Task: estimate the DFT-r2SCAN result for an In atom (with a share of the trapped electrons; neighbours O at 2.13, 2.17 and 2.20 Å; nearest metal Zn at 2.58 Å; 2.58 Å from the defect) at interstitial H (charge -1; as a hydroxyl; nearest metals Ga at 2.4 Å, Zn at 2.5 Å, Zn at 2.5 Å, In at 2.6 Å and In at 3.1 Å) in amorphous InGaZnO$_4$ with a low mass density of 5.24 g cm⁻³ (remark: a learned potential made the glass; metals trap two of the electrons, and in HSE06 such forms are almost never as stable as charge +1; includes a lasting rearrangement of the glass).
Answer: gain of s electrons in the atom's sphere (relative to the same atom without the defect) 0.16

Q: What does DFT-r2SCAN give for a Ga atom (with a share of the trapped electrons; neighbours O at 1.86, 1.88 and 1.92 Å; nearest metal Ga at 2.41 Å; 4.73 Å from the defect) at interstitial H (charge -1; as a hydroxyl; nearest metals Ga at 2.4 Å, Ga at 2.5 Å, Ga at 2.5 Å, Ga at 2.6 Å and Ga at 2.9 Å) in glassy Ga$_2$O$_3$ (remark: a learned potential made the glass; metals trap two of the electrons, and in HSE06 such forms are almost never as stable as charge +1)?
A: The gain of s electrons in the atom's sphere (relative to the same atom without the defect) is 0.09.

Task: estimate the DFT-r2SCAN result for a Zn atom (with a share of the trapped electrons; neighbours O at 1.94, 1.98 and 2.21 Å; nearest metal In at 2.71 Å; 4.77 Å from the defect) at interstitial H (charge -1; as a hydroxyl; nearest metals In at 2.6 Å, Zn at 2.7 Å, In at 2.7 Å, In at 2.7 Å and In at 2.8 Å) in amorphous indium gallium zinc oxide with an atomic ratio of In:Ga:Zn = 2:1:2 (remark: a learned potential made the glass; it may ionize in a larger cell; metals trap two of the electrons, and in HSE06 such forms are almost never as stable as charge +1; includes a lasting rearrangement of the glass).
Answer: gain of s electrons in the atom's sphere (relative to the same atom without the defect) 0.05

Q: What does DFT-r2SCAN give for an In atom (with a share of the trapped electrons; neighbours O at 2.11, 2.18, 2.21 and 2.38 Å; nearest metal Ga at 2.76 Å; 3.03 Å from the defect) at interstitial H (charge -1; as a hydroxyl; nearest metals Zn at 2.7 Å, Ga at 2.7 Å, Zn at 2.7 Å, In at 2.8 Å and In at 3.0 Å) in amorphous indium gallium zinc oxide with an atomic ratio of In:Ga:Zn = 4:2:3 (remark: a learned potential made the glass; metals trap two of the electrons, and in HSE06 such forms are almost never as stable as charge +1; includes a lasting rearrangement of the glass)?
A: The gain of s electrons in the atom's sphere (relative to the same atom without the defect) is 0.10.